Simulation summary

polar orthorhombic (Pca21) ZrO2 with Ga on 6.25% of the cation sites and compensating vacancies on 1.56% of the O sites ((001) film at -3% biaxial strain, one quasi-random Zr30Ga2O63 cell, lowest unconstrained path found for polarization reversal in 32 formula units) was studied in PBEsol (remark: not checked against measurements; the path passes a structure below both polar states), where its switching barrier equals 26.8 meV per formula unit.
Within HSE06, a defect pair of As substituting for Si and Mg substituting for Si in 4H-silicon carbide (4H structure, defect charge +1, electron spin 1, one hexagonal and one quasicubic Si lattice site, nearly Cs-symmetric) (remark: such values missed their lab check; not corrected for spin contamination) is found to have a zero-field splitting D (spin-spin part only) of 1663 MHz and a size of the zero-field splitting E (spin-spin part only) of 235 MHz.
Ti on Zr's site next to interstitial F in monoclinic ZrO2 in P21/c (charge -2, spin 1/2, about C1 symmetry, nucleus: O with 1 Ti at 2.00 Å and 2 Zr at 2.03 to 2.04 Å, 2.0 Å from the atom with the most spin) was studied in r²SCAN on HSE06 geometries, where its quadrupole coupling eQVzz/h of ¹⁷O equals 1.80 MHz and its net spin on the atom (in its Voronoi cell) equals 0.017 electrons.
SiH3Cl* → SiH2Cl* + H* on Si-terminated TaSi2(10-12) with 11.8 Si/nm² preadsorbed (surface cell area 1.53 nm²) was studied in harmonic transition-state theory on RPBE//rev-vdW-DF2, where its log10 of the backward rate constant in s⁻¹ (300 °C, per site at unit coverages) equals -2.1 and its log10 of the reaction probability per collision from the gas (300 °C) equals -10.2.